{"compound": "MnP₂GeSe₆", "system": "neutral antisite Ge on the P sublattice (GeP) in a sheet, periodic cell with 30 atoms", "method": "GGA-PBE", "work function [eV]": 5.09}
{"compound": "ZnSiN₂ (zinc silicon nitride)", "space_group": "R3m, rhombohedral", "system": "neutral missing N atom (VN) (next to 1 Si), periodic cell with 28 atoms", "method": "vdW-DF", "remark": "doubtful", "net spin moment of the cell [μB]": 1}
{"compound": "Sn₂BiSb₃Te₈", "space_group": "Pm, monoclinic", "system": "free-standing 2D crystal, 1 ML", "method": "rev-vdW-DF2", "electron affinity [eV]": 4.48}
{"compound": "Ni₂InSb", "space_group": "Pmn2₁, orthorhombic", "method": "GGA-PBEsol", "lattice constant a [Å]": 3.843, "lattice constant b [Å]": 6.098, "lattice constant c [Å]": 5.478, "density [g/cm³]": 9.159, "mean distance to the nearest neighbour [Å]": 2.560, "shortest distance between two atoms [Å]": 2.511}
{"compound": "diamond cubic silicon", "system": "(111) surface plane, H-capped slab of thickness 6.3 Å", "method": "HSEsol", "ionization energy [eV]": 5.35}
{"compound": "TaNbC₂", "space_group": "P4/mmm, tetragonal", "system": "(110) surface plane, 8.9 Å thick", "method": "PW91", "work function [eV]": 3.59}
{"compound": "Al₂InGa₂P₃As₂", "space_group": "Cm, monoclinic", "system": "(010) surface plane, 4.0 Å thick", "method": "GGA-PBE", "surface energy [J/m2]": 0.53}
{"compound": "SbScSe₂Te", "space_group": "R3m, rhombohedral", "method": "LDA", "remark": "doubtful: it includes the strain energy of another functional's geometry", "formation energy [eV/atom]": -0.83}
{"compound": "HfZrTi₂Si₈", "space_group": "Cm, monoclinic", "method": "r²SCAN", "density [g/cm³]": 5.318, "mean distance to the nearest neighbour [Å]": 2.522, "lattice constant a [Å]": 7.196, "lattice constant b [Å]": 7.209, "lattice constant c [Å]": 7.328, "β of the conventional cell [°]": 104.2}
{"compound": "SnSiGe₂", "space_group": "R3m, rhombohedral", "system": "(112̄0) surface plane, H-capped slab of thickness 4.2 Å", "method": "GGA-PBE", "ionization energy [eV]": 5.01}
{"compound": "Ge2STe", "space_group": "P21/m", "method": "r²SCAN+rVV10", "formation energy [eV/atom]": -0.13}
{"compound": "Hf2SnS3Se3", "space_group": "Cm", "method": "PBE+D3(BJ)", "formation energy [eV/atom]": -1.11}
{"compound": "Sc₂InAlO₆", "space_group": "R3, rhombohedral", "system": "neutral interstitial H (Hᵢ), periodic cell with 40 atoms", "method": "r²SCAN+rVV10", "calculated widest gap near the Fermi level [eV]": 3.933, "calculated gap between filled and empty levels [eV]": 0.000}
{"compound": "In₂SeS", "space_group": "P3̄m1, trigonal", "system": "free-standing 2D crystal, 3-layer stack", "method": "LDA", "remark": "doubtful", "electron affinity [eV]": 4.95}
{"compound": "t-zirconia", "system": "(100) surface plane, 9.0 Å thick", "method": "GGA-PBE", "ionization energy [eV]": 5.07}
{"compound": "W₂S₃Se", "space_group": "Pm, monoclinic", "system": "free-standing 2D crystal, 1 ML", "method": "rev-vdW-DF2", "mean electron effective mass [m_e]": 0.33}